Calculated properties

PBEsol at r2SCAN's lattice predicts that a complex of a P-on-Si substitution and a P-on-Si substitution in beta-silicon nitride (charge 0, Cs symmetry, local vibrational mode: the 2nd highest of 4, mostly of atoms other than the defect's P, in a phonon gap) (remark: its lab check passed, but had no case like this) has a ν_harm of 831 cm^-1.
PBEsol at r2SCAN's lattice gives a complex of a Si-on-Hf substitution and an O self-interstitial in monoclinic hafnium oxide (charge -2, at a 3-fold site of O, C1 symmetry, local vibrational mode: the 2nd highest of 3) (remark: its lab check passed, but had no case like this) a ν_harm of 871 cm^-1.